Q: What does SevenNet-l3i5 (machine-learned potential) give for Ta3ZnN (Cmcm, no. 63) (pressurized to 2 GPa)?
A: The V/N is 14 Å^3/atom.

Task: estimate the GAM result for Pt2Pd3Ni3 (Pmmm, no. 47) (in the Fe2Pd3Ni3 lattice).
Answer: net spin moment 0.5 μ_B/atom

Task: estimate the TM result for InGa6P7 (I-4m2) (remark: doubtful: it includes the strain energy of another functional's geometry).
Answer: E_form -0.3 eV per atom

Task: estimate the HSE06 hybrid DFT result for NaSrSb (P63/mmc, no. 194).
Answer: calculated Eg^dir 0.264 eV

Task: estimate the r2SCAN meta-GGA result for Ba2SrFeSe6 (I4/m).
Answer: E_form -1.4 eV per atom

Task: estimate the DFT (PBEsol) result for MnCo5Ga4 (P4/mmm, no. 123).
Answer: S-wave velocity of the polycrystalline material 3.059 km s⁻¹ and Debye temperature from elastic constants 452.7 K

Task: estimate the r2SCAN meta-GGA result for Ca4TeSF4 (Cmmm, no. 65) (uniaxially strained by +1.2% along [010]).
Answer: V/N 18 Å^3/atom

Q: What does PET-MAD-S 1.6+D3(BJ) (machine-learned potential) give for SnHg3Se2Te2 (Cmm2, no. 35)?
A: The softest optical mode frequency at q = 0 (negative if unstable) is 14.65 1/cm.